| Crystal | System | Functional | Remark | Result |
|---|---|---|---|---|
| slab model of the monoclinic HfO2 (-111) surface (P21/c, free-standing, 6 cation layers) | with 2 H2O taken up on each face, doped with 1 Al for Hf and 1 interstitial H per 44 Å² cell, dopants in the middle layers | LDA on r2SCAN+rVV10 geometries | not checked against measurements | Al solution energy with α-Al2O3 and H2O as reactants and monoclinic HfO2 as product 0.924 eV per Al |
| a free-standing (101) film of 6 cation layers cut from anatase (I41/amd) TiO2 | 2×1 cell, bare, doped with 1 Al for Ti and 1 F for O per 39 Å² cell, dopants in the second cation layer | PBEsol on r2SCAN+rVV10 geometries | not checked against measurements | solution energy (taking up corundum and HF and giving off rutile TiO2 and H2O) -0.269 eV per Al; doping-induced change in the vacuum level difference (dopant-side surface minus opposite surface) 0.06 eV |
| unsupported ultrathin film of rutile-phase GeO2 (P42/mnm) consisting of 6 cation planes parallel to (110) | p(2×1), clean surfaces, 2 substitutional Al at Ge sites with 1 O vacancy per 36 Å² cell, dopants in the middle of the film | r2SCAN on r2SCAN+rVV10 geometries | not checked against measurements | solution energy (taking up corundum and giving off rutile GeO2) 0.720 eV per Al; magnitude of the doping-induced change in the vacuum-level step 0.05 eV |
| isolated slab with 6 metal-atom layers built from bulk P42/nmc ZrO2 in the (101) orientation | indexed with a 3.6 × 3.6 × 5.2 Å unit cell, 1×2 lateral cell, unpassivated faces, 2 Al at Zr sites plus 1 vacant O site per 91 Å² cell, dopants in the innermost layers | r2SCAN+rVV10 | not checked against measurements | solution energy relative to corundum and monoclinic ZrO2 1.060 eV per Al; magnitude of the doping-induced change in the vacuum-level step 0.26 eV |